{"compound": "w-AlN", "system": "defect pair of an oxygen substitutional on nitrogen and an aluminum monovacancy, charge +1, spin 3/2, about Cs symmetry, nucleus: Al with 4 N at 1.87 to 1.88 Å, 1.88 Å from the atom with the most spin, mean of 2 alike, the higher in isotropic coupling's size of 2 such", "method": "HSE06", "remark": "a state with opposed spins is lower; the ground state is unsure; the isotropic part lacks core polarization", "principal ²⁷Al hyperfine value (smallest in size) [MHz]": -8.84, "principal ²⁷Al hyperfine value (middle in size) [MHz]": -9.93, "principal ²⁷Al hyperfine value (largest in size) [MHz]": -10.2}
{"compound": "alpha-Al2O3", "space_group": "R-3c", "system": "interstitial Al, charge +2, spin 1/2, about C3 symmetry, nucleus: Al with 6 O at 1.91 to 1.99 Å and 1 Al at 2.25 Å, part of the defect, 2.25 Å from the atom with the most spin", "method": "HSE06", "remark": "this charge is never the stable one; the isotropic part lacks core polarization", "principal ²⁷Al hyperfine value (smallest in size) [MHz]": 559, "principal ²⁷Al hyperfine value (middle in size) [MHz]": 559, "principal ²⁷Al hyperfine value (largest in size) [MHz]": 644}